1. Pmc21 MgZnO<sub>2</sub> doped with 1.3×10^21 cm^-3 H on O sites (3.12% substitution), ordered alloy, periodic array of neutral dopants, site beside 2 Mg and 2 Zn, at the undoped r2SCAN lattice, a competing form, moved to the site beside 2 Mg and 2 Zn, site symmetry m: r2SCAN meta-GGA (remark: not checked against measurements) energy relative to the preferred form with site symmetry m 0.05 eV, average bond length around H 2.061 Å, length of the shortest bond to hydrogen 1.899 Å, maximum H–ligand bond length 2.150 Å, H displacement from the substitutional site 0.14 Å
2. Sn-doped γ-InSe (space group R3m), 3.12% Sn on the In sublattice, 5.3×10²⁰ cm⁻³, bulk layered crystal, periodic array of neutral dopants, site beside 3 Se and 1 In (in its layer's upper half, along z), at the undoped r2SCAN+rVV10 lattice, second-lowest competing form, moved to the site beside 3 Se and 1 In (in its layer's lower half, along z), site symmetry 3m: r2SCAN+rVV10 (remark: not checked against measurements) energy relative to the preferred form with site symmetry m 0.05 eV, average bond length around Sn 2.774 Å, length of the shortest bond to tin 2.694 Å, maximum Sn–ligand bond length 3.014 Å, Sn displacement from the substitutional site 0.11 Å, magnetic moment per impurity atom 0.78 μB
3. InGaZnO<sub>4</sub> (R3m) containing 1.4×10²¹ cm⁻³ of Ta_Zn defects (11.1% of Zn sites), crystal with Ga and Zn in separate layers, periodic array of neutral dopants, at the undoped r2SCAN lattice, second-lowest competing form, site symmetry m: r2SCAN meta-GGA (remark: not checked against measurements) energy relative to the preferred form with site symmetry m 0.09 eV, average bond length around Ta 1.961 Å, length of the shortest bond to tantalum 1.882 Å, maximum Ta–ligand bond length 2.264 Å, Ta displacement from the substitutional site 0.03 Å
4. Pmc21 MgZnO<sub>2</sub> doped with 2.6×10^21 cm^-3 Si on Zn sites (12.5% substitution), ordered alloy, periodic array of neutral dopants, at the undoped r2SCAN lattice, a competing form, site symmetry m: r2SCAN meta-GGA (remark: not checked against measurements) energy relative to the preferred form with site symmetry m 0.44 eV, average bond length around Si 1.662 Å, length of the shortest bond to silicon 1.661 Å, maximum Si–ligand bond length 1.664 Å, Si displacement from the substitutional site 0.04 Å
5. 4H polytype of SiC (P6₃mc) with sulfur substituted for 2.78% of its carbon atoms (1.3×10²¹ dopants per cm³), periodic array of neutral dopants, site beside 4 Si (hexagonal), at the undoped r2SCAN lattice, second-lowest competing form, moved to the site beside 4 Si (quasi-cubic), site symmetry 3m: r2SCAN meta-GGA (remark: not checked against measurements) energy relative to the preferred form with site symmetry m 0.27 eV, average bond length around S 2.189 Å, length of the shortest bond to sulfur 2.188 Å, maximum S–ligand bond length 2.191 Å, S displacement from the substitutional site 0.00 Å